When Zn substituting for Al in CaGa3Al in I4mm (1 in 9) is calculated with r²SCAN+D3(BJ), the energy of substitution is -0.3 eV.
We ran rev-vdW-DF2 on As-site Se in trigonal Al4N2PAs in P3m1 (sublattice concentration 1/4) (remark: doubtful: it includes the strain energy of another functional's geometry) and found that its energy of substitution is -0.3 eV.
We ran WC on Nb-site Ta in orthorhombic niobium platinum silicide NbPtSi in Pnma (sublattice concentration 1/8) (remark: doubtful: it includes the strain energy of another functional's geometry) and found that its energy of substitution is 0.3 eV.
When In substituting for Zn (next to 4 Hf, 4 Y and 3 Zn) in Y2Hf3Zn2 in R3m (1 in 8) is calculated with optB88-vdW (remark: doubtful: it includes the strain energy of another functional's geometry), the energy of substitution is 0.2 eV.
When Bi substituting for Sb in Sr4SbTe3 in Pm-3m (1 in 4) is calculated with r2SCAN, the energy of substitution is 0.3 eV.
When Sc-site Zr in monoclinic ScInGe2O7 in C2 (sublattice concentration 1/4) is calculated with LDA (remark: doubtful: it includes the strain energy of another functional's geometry), the energy of substitution is 1.2 eV.
When Ge-site Zn in A15 Mo3Ge (sublattice concentration 1/8) is calculated with r2SCAN, the energy of substitution is 0.3 eV.
We ran PBEsol on Re substituting for Ti in TiRh3 in Pm-3m (1 in 8) and found that its energy of substitution is 1.5 eV.